Simulation summary

We ran HISS+SOC on the Li-Zr-Ni-In compound LiZrNiIn (space group P-43m, cubic) and found that its calculated electronic band gap is 0.0 eV.

When Li2MnTeO6 (space group R3, rhombohedral) (spins up-up-down) is calculated with HSE, the calculated electronic band gap is 2.9 eV.

When Li3AsSe4 (space group P-43m, cubic) is calculated with HSE, the calculated electronic band gap is 1.1 eV.

We ran B3LYP on Cs2SnCl3Br (space group I4mm) and found that its calculated electronic band gap is 2.7 eV.

When C40 TiSi2 (space group P6222) (+0.5% uniaxial strain along [1-100]) is calculated with HSEsol, the calculated electronic band gap is 0.0 eV. When unstrained TiSi2 (ε) is measured, the band gap is 0 eV (metallic, no gap).

When Sr2TeSe2 (space group I4/mmm, tetragonal) is calculated with PBE0, the calculated electronic band gap is 2.1 eV.

We ran HSE on the magnesium cadmium chloride MgCdCl2 (space group C2/m, monoclinic) and found that its calculated electronic band gap is 0.4 eV.

When WMo2S2Se2Te2 (space group P3m1, trigonal) (P3m1 order with 4% unlike pairs) is calculated with r²SCAN+rVV10, the calculated electronic band gap is 0.0 eV.

When the cesium gold iodide Cs3Au2I (space group P4/mmm, tetragonal) is calculated with HSE, the calculated electronic band gap is 2.0 eV.

When the Ti-Co-Al compound TiCo2Al5 (space group I4/mmm, tetragonal) is calculated with GGA-PBEsol, the calculated electronic band gap is 0.0 eV.

When the Au-Ag-In compound Au7Ag2In2 (space group C2/m, monoclinic) (+1% uniaxial strain along [001]) is calculated with GGA-PBEsol, the calculated electronic band gap is 0.0 eV.

When CdI2-type HfSe2 (+4.5% uniaxial strain along [1-100], other dimensions held) is calculated with HLE17, the calculated electronic band gap is 0.9 eV. Experimentally, unstrained HfSe2 (CdI2 type, P-3m1) has a band gap of 1.13 eV (indirect, optical absorption).

We ran B3PW91 on B4BiAsSb2 (space group Amm2, orthorhombic) (+0.8% biaxial strain in the (001) plane) and found that its calculated electronic band gap is 1.5 eV.

We ran HSE on IrIn2 (space group Fddd) (+3% biaxial strain in the (001) plane) and found that its calculated electronic band gap is 0.0 eV.

We ran GGA-PBEsol on the gallium selenide Ga2Se3 (space group P61, hexagonal) and found that its calculated electronic band gap is 0.9 eV. In the lab, Ga2Se3 (phase not stated) shows a band gap of 1.98 eV.

We ran WC on the Ni-Cu compound NiCu6 (space group R-3, rhombohedral) and found that its calculated electronic band gap is 0.0 eV.